With rev-vdW-DF2, we obtain for a nanosheet of PtS2 (space group P6_3mc, #186) (1L) a cleavage energy of 0.35 J/m2.

With DFT-r2SCAN, we obtain for a neutral O vacancy in NiTl2OsO6 (space group Fm-3m) (40-atom cell, from the pure elements) (remark: not the ground state) a defect formation energy of 2.52 eV.

With r²SCAN+D3(BJ), we obtain for alpha-Cu2V2O7 (remark: not the ground state) an energy of formation of -1.85 eV/atom.

Calculations on a La substitutional on Y in Y2IrPt3Al4 (space group P-4m2, #115) (1 in every 8 substituted) with vdW-DF-cx (remark: doubtful: it includes the strain energy of another functional's geometry) yield a substitution energy of 0.14 eV.